First-principles data

Sc2PbTiO6 in R3 by HSE06+BSE -> binding energy E_bind of the lowest momentum-direct exciton 0.600 eV, first bright exciton energy EX 3.359 eV, n_BSE(589 nm) 2.467
CsBr2 in C2/m by G0W0+BSE -> binding energy E_bind of the lowest momentum-direct exciton 1.730 eV
rhombohedral potassium sodium yttrium chloride (KNa2YCl6) in R3 by HSE06+BSE -> binding energy E_bind of the lowest momentum-direct exciton 2.112 eV, first bright exciton energy EX 5.140 eV, n_BSE(589 nm) 1.759
PbC2O4 in C2/c by HSE06+BSE -> binding energy E_bind of the lowest momentum-direct exciton 1.761 eV, n_BSE(589 nm) 2.020
CsSbCl6 in R-3, -2.4% biaxial strain in the (0001) plane by HSE06+BSE -> binding energy E_bind of the lowest momentum-direct exciton 2.034 eV, first bright exciton energy EX 2.033 eV
monoclinic SnSH2 in Cm by HSE06+BSE -> binding energy E_bind of the lowest momentum-direct exciton 0.635 eV, first bright exciton energy EX 2.543 eV
tetragonal hafnium tin oxide (HfSnO4) in I-4m2, biaxial ε∥ = +0.8%, (110) plane by HSE06+BSE -> binding energy E_bind of the lowest momentum-direct exciton 0.426 eV, first bright exciton energy EX 4.636 eV, n_BSE(589 nm) 2.046
triclinic BaBO3 in P1, under 1.5 GPa by G0W0+BSE -> binding energy E_bind of the lowest momentum-direct exciton 3.174 eV, n_BSE(589 nm) 1.778
TlPF4 in C2 by HSE06+BSE -> binding energy E_bind of the lowest momentum-direct exciton 1.190 eV, first bright exciton energy EX 4.122 eV, n_BSE(589 nm) 1.838
KBa2SbO5 in Immm by G0W0+BSE -> binding energy E_bind of the lowest momentum-direct exciton 0.693 eV, n_BSE(589 nm) 1.896
tetragonal zircon BVO in I41/amd by HSE06+BSE -> binding energy E_bind of the lowest momentum-direct exciton 0.470 eV, first bright exciton energy EX 3.265 eV, n_BSE(589 nm) 2.470; vs experimental value: BiVO4 (phase not stated): refractive index = 2.45 (single crystal, at 670 nm, mean refractive index)
tetragonal SrC2 in I4/mmm, +1.2% biaxial strain in the (110) plane by HSE06+BSE -> binding energy E_bind of the lowest momentum-direct exciton 0.753 eV, n_BSE(589 nm) 1.990